Simulation summary

Q: What does PBEsol ΔSCF on r²SCAN+rVV10 geometries give for a C atom (in C2H6Al; bonded to 3 H and Al, and to Rh of the surface) of reacted AlHMe2 (split into C2H6Al (on Rh) and H (on Rh)) on adsorbate-free Rh (111) facet (adsorbate coverage of 1.01 per nm²) (remark: not checked against measurements; other products may be lower)?
A: The core-level C 1s binding-energy shift (relative to C bonded to 3 H and Al in gaseous AlHMe2, after adding the adsorbate-free surface's work function) is -0.95 eV.

Q: What does LDA give for scandium-doped wurtzite AlN (33.3% of cation sites) with dopants filling consecutive basal planes in turn (variable-cell relaxation to zero stress, Al₃₂Sc₁₆N₄₈ supercell, single-domain state)?
A: The 33 component of the piezoelectric stress tensor e is 1.82 C/m2, the 31 component of the piezoelectric stress tensor e is -0.58 C/m2, the 15 component of the piezoelectric stress tensor e is -0.40 C/m2 and the e31,f is -1.54 C/m2.

Task: estimate the CCSD(T)//ωB97X-D3(BJ) result for dissociative electron attachment to gas-phase SnH(NH₂) forming NH₂⁻ and SnH (remark: not checked against measurements).
Answer: thermochemical reaction threshold ΔE(0 K) 2.48 eV

Q: What does PBEsol give for B-doped wurtzite Al₀.₆₇Sc₀.₃₃N with B on 8.33% of cation sites ((0001)-oriented film at +2% biaxial strain, single Al₂₈Sc₁₆B₄N₄₈ special quasirandom structure, monodomain) (remark: not checked against measurements)?
A: The 33 component of the piezoelectric stress tensor e is 3.36 C/m2, the 31 component of the piezoelectric stress tensor e is -0.77 C/m2, the 15 component of the piezoelectric stress tensor e is -0.13 C/m2 and the e31,f is -3.77 C/m2.